Computed values

WNi2 (space group P6/mmm), (10-10) surface, 7.0 Å film | WC (remark: doubtful: it includes the strain energy of another functional's geometry) | specific surface energy: 3.0 J m⁻²
Ba3Pd2Cu2 (space group C2/m), (010) surface, 8.7 Å film | r2SCAN meta-GGA | specific surface energy: 0.7 J m⁻²
monoclinic Co1 Ni2 Sn4 (space group C2/m), (001) face, 15.0 Å film | r2SCAN meta-GGA | specific surface energy: 0.9 J m⁻²
trigonal Ga1 In2 La3 (space group P-3m1), (10-10) face, 18.8 Å film | DFT-LDA (remark: doubtful: it includes the strain energy of another functional's geometry) | specific surface energy: 1.0 J m⁻²
Ca2VO4 (space group Pbam), (010) surface, 13.7 Å film | r2SCAN meta-GGA | specific surface energy: 1.4 J m⁻²
alpha-quartz SiO₂ (space group P3₂21), (0001) face, 7.3 Å film | DFT-LDA (remark: doubtful: it includes the strain energy of another functional's geometry) | specific surface energy: 2.5 J m⁻² [expt.: SiO2 (quartz, P3121): mean surface energy 0.78 J/m² (powder)]
monoclinic Pd5 Pt1 (space group C2/m), (010) face, 12.4 Å film | r2SCAN meta-GGA | specific surface energy: 1.8 J m⁻²
orthorhombic Mg2 O3 Sr1 (space group Immm), (100) face, 6.7 Å film | HSE06 hybrid DFT | specific surface energy: 1.3 J m⁻²
orthorhombic Ba1 Ir1 P1 (space group Cmce), (001) face, 11.5 Å film | DFT (PBEsol) | specific surface energy: 1.5 J m⁻²
orthorhombic Ca3 In1 N3 (space group Cmcm), (001) face, 7.5 Å film | HSE06 hybrid DFT | specific surface energy: 0.6 J m⁻²
monoclinic Ac1 H1 O2 (space group P2₁/m), (100) face, 13.0 Å film | DFT (PBEsol) | specific surface energy: 0.5 J m⁻²
orthorhombic Mg1 S2 Se1 Zn2 (space group Imm2), (100) face, 9.7 Å film | BEEF-vdW (remark: doubtful: it includes the strain energy of another functional's geometry) | specific surface energy: 0.5 J m⁻²